First-principles data

Task: estimate the HSE06 hybrid DFT result for N on the C site complexed with N on the C site in 4H-SiC (in its lowest form at each charge) (remark: the pair may not be bound; not checked against measurements).
Answer: hydrostatic strain-induced shift in formation energy for charge state q = +1 at ΔV/V = -1.5%, with EF at the valence band maximum -101 meV, formation enthalpy change of the defect in charge state +1 with -2% equibiaxial strain in the (001) plane, Fermi energy at the valence-band edge -142 meV and E_form(ε = -1%) − E_form(ε = 0), uniaxial σ ∥ [100], q = +1, EF = EV, lowest-energy orientation -8 meV

Q: What does HSE06 hybrid DFT give for La on the Hf site complexed with a vacancy on the O sublattice in monoclinic HfO2 (in its lowest form at each charge) (remark: the supercell may bias an open shell's anisotropy; not checked against measurements)?
A: The formation energy change ΔE_form of the defect in charge state 0 for a -1.5% hydrostatic change in cell volume is 147 meV, the formation energy change ΔE_form of the defect in charge state 0 for a +1.5% hydrostatic change in cell volume is -161 meV, the change in defect formation energy at -2% biaxial strain in the (001) plane for charge state 0 is 281 meV, the change in defect formation energy at +2% biaxial strain in the (001) plane for charge state 0 is -323 meV, the ΔE^f (q = 0, σ ∥ [100], ε = -1%) is 39 meV and the ΔE^f (q = 0, σ ∥ [100], ε = +1%) is -49 meV.